First-principles data

Compound; System; Method; Remark; Result
α-cristobalite SiO₂(101) surface with 4.9 single silanol groups/nm²; "reaction O-InEt2* + H2O → O-InEt(OH)* + C2H6 (co-reactant's ligand exchange; following O-H* + InEt3 → O-InEt2* + C2H6; the grafted In is bonded to one O and one OH of the surface), 1.63 nm² cell"; RPBE//r2SCAN+rVV10; "not checked against measurements; includes a rearrangement of the surface"; reactant adsorption energy (negative if bound) -0.47 eV
(0001) surface of β-Si₃N₄ covered with NH₂ (6.0 nm⁻²) and NH (6.0 nm⁻²); reaction N-H* + ZnMe2 → N-ZnMe* + CH4 (first ligand exchange), 1.50 nm² cell; HSE06-D3(BJ)//r2SCAN+rVV10 with a ωB97M-V cluster correction; not checked against measurements; "reactant adsorption energy (negative if bound) -0.61 eV; net energy change from isolated reactants to isolated products -0.81 eV; ΔE (separated reactants → adsorbed products, before desorption) -0.97 eV; energy of desorption of the volatile reaction product 0.15 eV"
clean (101̄0)-oriented GaN surface; "reaction AsH3(g) → AsH2* + H* (dissociative adsorption; AsH2 goes to the Ga atom and H to the N atom) at two top atoms that face each other across a trough (bare Ga and bare N), 1.32 nm² cell"; HSE06-D3(BJ)//r2SCAN+rVV10; not checked against measurements; "adsorption energy before reaction (negative if bound) -1.01 eV; E(product) − E(separated reactants) -2.21 eV"
hydroxylated α-Al₂O₃(0001) surface bearing 15.3 bridging OH per nm²; reaction O-H* + GeMe4 → O-GeMe3* + CH4 (first ligand exchange), 1.37 nm² cell; HSE06-D3(BJ)//r2SCAN+rVV10; not checked against measurements; "reactant adsorption energy (negative if bound) -0.55 eV; net energy change from isolated reactants to isolated products 0.68 eV; final-state energy with the by-product desorbed, referenced to the isolated reactants (best site found) -0.77 eV; ΔE (separated reactants → adsorbed products, before desorption) 0.44 eV; energy of desorption of the volatile reaction product 0.25 eV"
β-ZrF₄(100) surface; ligand transfer F* + SiBr4 → Br* + SiFBr3, which hands Br to a top Zr atom (originally bonded to 6 F), 1.54 nm² cell; HSE06-D3(BJ)//r2SCAN+rVV10; not checked against measurements; "adsorption energy before reaction (negative if bound) -0.61 eV; reaction energy before product desorption, relative to the separated reactants -0.69 eV; reaction energy from the separated reactants to the separated products, in the surface's lowest form found -0.27 eV"
bare cubic TaN(100), distorted; etch step CH3F(g) → CH3 (on 1 Ta) + F (on 1 Ta) (CH3F breaking its C-F bond), 1.54 nm² cell; r2SCAN+rVV10; "not checked against measurements; its electronic state is in doubt; the ideal slab's distortion is peculiar to this cell"; "adsorption energy before reaction (negative if bound) -0.55 eV; energy of the product relative to the separated reactants -3.56 eV"
Si(110), with one H on each top Si atom; etch step (*Si)(*SiH)2Si(NH2) + HCl(g) → (*Si)(*SiH)SiCl(NH2) + *SiH2 (HCl breaking the Si-Si chain bond), 1.25 nm² cell; HSE06-D3(BJ)//r2SCAN+rVV10 with a ωB97M-V cluster correction; not checked against measurements; "reactant adsorption energy (negative if bound) -0.32 eV; energy change on forming the product from the separated reactants 0.82 eV"
ScF₃ (100) facet at its site of sixfold coordination; ligand transfer F* + AlCl(CH3)2 → CH3* + AlFCl(CH3), which hands CH3 to a top Sc atom (originally bonded to 6 F), 1.62 nm² cell; HSE06-D3(BJ)//r2SCAN+rVV10; not checked against measurements; "adsorption energy before reaction (negative if bound) -2.16 eV; energy of reaction between the separated reactants and the separated products 0.67 eV; reaction energy before product desorption, relative to the separated reactants -2.06 eV; energy to desorb the gaseous product 2.73 eV"
Ge(100)-(2×1), with one Cl on each dimer atom; "etch step (*Ge)GeCl3 + Br(g) → *Ge• + GeBrCl3(g) (Br• breaking the last Ge-Ge back bond; once the site has reacted with 2 Cl2), 1.28 nm² cell"; r2SCAN+rVV10; "not checked against measurements; includes the strain of a crowded layer; without the halogen atom's spin-orbit coupling"; "adsorption energy before reaction (negative if bound) -0.31 eV; energy of reaction between the separated reactants and the separated products -2.71 eV; reaction energy before product desorption, relative to the separated reactants -3.05 eV"
Si₀.₅Ge₀.₅ (001) 2x1, clean, fully strained to Si, in-plane strain −2.0%; "reaction PH3(g) → PH2* + H* (dissociative adsorption; PH2 goes to the Si atom and H to the Ge atom) at the two atoms of one dimer (bare Si and bare Ge), 2.36 nm² cell"; r2SCAN+rVV10; "not checked against measurements; one random arrangement of the alloy"; "adsorption energy before reaction (negative if bound) -1.27 eV; E(product) − E(separated reactants) -1.85 eV"
otherwise H-covered 3C-SiC(001)-2×1; reaction SiH3CH3(g) → SiH2CH3* + H* (dissociative adsorption) at the two atoms of one dimer (bare Si and bare Si), 1.52 nm² cell; rev-vdW-DF2//r2SCAN+rVV10; not checked against measurements; "adsorption energy before reaction (negative if bound) -0.61 eV; E(product) − E(separated reactants) -2.84 eV"
clean (110)-oriented GaAs surface; "reaction Al(CH3)3(g) → Al(CH3)2* + CH3* (dissociative adsorption; Al(CH3)2 goes to the Ga atom and CH3 to the As atom) at two top atoms that face each other across a trough (bare Ga and bare As), 1.35 nm² cell"; rev-vdW-DF2//r2SCAN+rVV10; not checked against measurements; "adsorption energy before reaction (negative if bound) -0.94 eV; E(product) − E(separated reactants) 0.09 eV"
α-AlF3(01-12) at its fivefold site; ligand transfer F* + B(CH3)3 → CH3* + BF(CH3)2, which hands CH3 to a top Al atom (originally bonded to 5 F), 1.92 nm² cell; rev-vdW-DF2//r2SCAN+rVV10; not checked against measurements; "adsorption energy before reaction (negative if bound) -0.55 eV; energy of reaction between the separated reactants and the separated products 1.16 eV; reaction energy before product desorption, relative to the separated reactants 0.00 eV; energy to desorb the gaseous product 1.16 eV"
LaF₃ surface with (0001) orientation; ligand transfer F* + SnCl4 → Cl* + SnFCl3, which hands Cl to a top La atom (originally bonded to 9 F), 1.33 nm² cell; HSE06-D3(BJ)//r2SCAN+rVV10; not checked against measurements; "adsorption energy before reaction (negative if bound) -1.32 eV; energy of reaction between the separated reactants and the separated products 0.13 eV; reaction energy before product desorption, relative to the separated reactants -1.18 eV; energy to desorb the gaseous product 1.31 eV"
hydroxylated rutile SnO₂(110) with 4.7 terminal OH and 4.7 bridging OH per nm²; "reaction O-Sn(tBu)(NMe2)2* + H2O → O-Sn(tBu)(NMe2)(OH)* + HNMe2 (co-reactant's ligand exchange; following O-H* + Sn(tBu)(NMe2)3 → O-Sn(tBu)(NMe2)2* + HNMe2; the grafted Sn is bonded to one O of the surface), 1.29 nm² cell"; HSE06-D3(BJ)//r2SCAN+rVV10; "not checked against measurements; sensitive to the slab's thickness"; "adsorption energy before reaction (negative if bound) -0.66 eV; best-site reaction energy including product desorption, from separated reactants to separated products (best of the sites found) -0.20 eV"
GaF₃ (011̄2) facet at its site of sixfold coordination; ligand transfer F* + TiCl4 → Cl* + TiFCl3, which hands Cl to a top Ga atom (originally bonded to 6 F), 2.01 nm² cell; rev-vdW-DF2//r2SCAN+rVV10; not checked against measurements; "adsorption energy before reaction (negative if bound) -1.23 eV; energy of reaction between the separated reactants and the separated products -0.28 eV; reaction energy before product desorption, relative to the separated reactants -0.71 eV; energy to desorb the gaseous product 0.43 eV; reaction energy from the separated reactants to the separated products, in the surface's lowest form found -0.44 eV"